V2AlC (space group P63/mmc), Zn migration by the vacancy mechanism, on Al's site, paired with a vacancy of Al by RPBE on r2SCAN geometries (remark: the same calculation in r2SCAN missed its lab check) -> activation energy of diffusion at a fixed vacancy concentration 0.77 eV
Pd2Si (palladium silicide) (space group P-62m, no. 189), aluminum diffusion via vacancies, on the Pd sublattice, in a pair with one Pd vacancy by DFT-r2SCAN (remark: this method missed its lab check) -> activation energy of diffusion at a fixed vacancy concentration 0.95 eV
AlTa2C (space group P6_3/mmc, no. 194), titanium diffusion via vacancies, starting from an Ti_Al–V_Al pair, whose minimum-energy arrangement puts Ti on the Ta sublattice by optB86b-vdW on r2SCAN geometries (remark: the same calculation in r2SCAN missed its lab check) -> activation energy of diffusion at a fixed vacancy concentration 1.17 eV
RhSi (space group Pnma), Os migration by the vacancy mechanism, on Rh's site, paired with a vacancy of Rh, axes b < a < c by RPBE on r2SCAN geometries (remark: the same calculation in r2SCAN missed its lab check) -> activation energy of diffusion at a fixed vacancy concentration 2.81 eV
RuTi (space group Pm-3m), Fe migration by the vacancy mechanism, on Ti's site, paired with a vacancy of Ti by RPBE on r2SCAN geometries (remark: the same calculation in r2SCAN missed its lab check; an upper bound) -> activation energy of diffusion at a fixed vacancy concentration 2.58 eV
AlOs (space group Pm-3m, no. 221), scandium diffusion via vacancies, on the Al sublattice, in a pair with one Al vacancy by PBEsol on r2SCAN geometries (remark: the same calculation in r2SCAN missed its lab check; an upper bound) -> activation energy of diffusion at a fixed vacancy concentration 3.82 eV
TiSi2 (titanium disilicide) (space group Cmcm, no. 63), hafnium diffusion via vacancies, on the Ti site, paired with a V_Ti, axes a < c < b by RPBE on r2SCAN geometries (remark: the same calculation in r2SCAN missed its lab check) -> activation energy of diffusion at a fixed vacancy concentration 5.09 eV
AlSc (space group Pm-3m, no. 221), magnesium diffusion via vacancies, on the Al sublattice, in a pair with one Al vacancy by optB86b-vdW on r2SCAN geometries (remark: the same calculation in r2SCAN missed its lab check; the whole cell distorts, so it may depend on the cell's size; an upper bound) -> activation energy of diffusion at a fixed vacancy concentration 2.62 eV
V2N (space group P-31m), Y migration by the vacancy mechanism, on V's site, paired with a vacancy of V by RPBE on r2SCAN geometries (remark: the same calculation in r2SCAN missed its lab check) -> activation energy of diffusion at a fixed vacancy concentration 2.05 eV
Ti3SiC2 (space group P63/mmc), Ca migration by the vacancy mechanism, on Si's site, paired with a vacancy of Si by optB86b-vdW on r2SCAN geometries (remark: the same calculation in r2SCAN missed its lab check) -> activation energy of diffusion at a fixed vacancy concentration 1.02 eV
MoN (molybdenum mononitride) (space group Pnma, no. 62), sodium diffusion via vacancies, substituting for Mo, with an Mo vacancy partner, cell setting b < c < a by DFT-r2SCAN (remark: this method missed its lab check; the perfect host can distort, which makes this less sure; a structure wasn't relaxed in its final electronic state) -> activation energy of diffusion at a fixed vacancy concentration 2.54 eV
Al3Ni2 (space group P-3m1, no. 164), bismuth diffusion via vacancies, on the Al sublattice, in a pair with one Al vacancy by optB86b-vdW on r2SCAN geometries (remark: the same calculation in r2SCAN missed its lab check; an upper bound) -> activation energy of diffusion at a fixed vacancy concentration 0.47 eV